DFT results

Task: estimate the PBEsol barriers and modes in the five-frequency model result for Al in Cu at 650 °C.
Answer: decimal logarithm of the solute diffusion coefficient in square centimetres per second -12.97

Task: estimate the PBEsol barriers and modes in the five-frequency model result for Sn solute in Cu under −1.5 GPa at T = 370 °C (remark: positive pressure is hydrostatic tension).
Answer: decimal logarithm of the solute diffusion coefficient in square centimetres per second -16.61

Q: What does PBEsol barriers and modes in the five-frequency model give for Sb in Cu at 365 °C and −1.5 GPa (remark: positive pressure is hydrostatic tension)?
A: The decimal logarithm of the solute diffusion coefficient in square centimetres per second is -16.18.

Task: estimate the PBEsol barriers and modes in the five-frequency model result for Hf solute in Cu under −1.5 GPa at T = 175 °C (remark: positive pressure is hydrostatic tension).
Answer: decimal logarithm of the solute diffusion coefficient in square centimetres per second -22.43

Q: What does PBEsol barriers and modes in the five-frequency model give for Tl solute in Cu under +0.4 GPa at T = 240 °C (remark: positive pressure is hydrostatic tension)?
A: The decimal logarithm of the solute diffusion coefficient in square centimetres per second is -19.29.

Task: estimate the PBEsol barriers and modes in the five-frequency model result for Au in Cu at 600 °C and −0.8 GPa (remark: positive pressure is hydrostatic tension).
Answer: decimal logarithm of the solute diffusion coefficient in square centimetres per second -13.89

Task: estimate the PBEsol barriers and modes in the five-frequency model result for Sb solute in Ag under −0.2 GPa at T = 290 °C (remark: positive pressure is hydrostatic tension).
Answer: decimal logarithm of the solute diffusion coefficient in square centimetres per second -16.10

Q: What does PBEsol barriers and modes in the five-frequency model give for Tl impurity in Ir at 720 °C?
A: The decimal logarithm of the solute diffusion coefficient in square centimetres per second is -23.56.

Q: What does PBEsol barriers and modes in the five-frequency model give for Bi solute in Ag under +1.5 GPa at T = 320 °C (remark: positive pressure is hydrostatic tension)?
A: The decimal logarithm of the solute diffusion coefficient in square centimetres per second is -13.85.

Q: What does PBEsol barriers and modes in the five-frequency model give for Ge in Cu at 465 °C and +1.5 GPa (remark: positive pressure is hydrostatic tension)?
A: The decimal logarithm of the solute diffusion coefficient in square centimetres per second is -14.28.

Task: estimate the PBEsol barriers and modes in the five-frequency model result for Ta solute in Cu under −0.3 GPa at T = 580 °C (remark: positive pressure is hydrostatic tension).
Answer: decimal logarithm of the solute diffusion coefficient in square centimetres per second -13.69

Q: What does PBEsol barriers and modes in the five-frequency model give for Pb impurity in Ag at 375 °C?
A: The decimal logarithm of the solute diffusion coefficient in square centimetres per second is -13.88.

Task: estimate the PBEsol barriers and modes in the five-frequency model result for Hf solute in Rh under +0.2 GPa at T = 770 °C (remark: positive pressure is hydrostatic tension).
Answer: decimal logarithm of the solute diffusion coefficient in square centimetres per second -20.12

Task: estimate the PBEsol barriers and modes in the five-frequency model result for Zr solute in Cu under −1.5 GPa at T = 244 °C (remark: positive pressure is hydrostatic tension).
Answer: decimal logarithm of the solute diffusion coefficient in square centimetres per second -18.64